With r2SCAN + spin-orbit coupling, we obtain for half-Heusler YPdBi (F-43m) (remark: The undoped crystal's own electrons and holes change the coefficient by 10 μV/K or more up to 10¹⁹ per cm³ at 300 K, up to 10²⁰ at 600 K and up to 10²⁰ at 900 K, and the second set's often at heavier doping and lower temperature too. Those values, of which some even have their sign reversed, hang on the gap, and on giving electrons and holes the same relaxation time. HSE06 gives these bands a gap of 0.12 eV) an intrinsic electron or hole concentration at 300 K of 6.7e+18 cm^-3, an intrinsic electron or hole concentration at 600 K of 3e+19 cm^-3 and an intrinsic electron or hole concentration at 900 K of 6.5e+19 cm^-3.

With HSE06 + spin-orbit coupling, we obtain for SnGe4Te4Se (R3m) an intrinsic electron or hole concentration at 300 K of 1.3e+14 cm^-3, an intrinsic electron or hole concentration at 600 K of 1.4e+17 cm^-3 and an intrinsic electron or hole concentration at 900 K of 2e+18 cm^-3.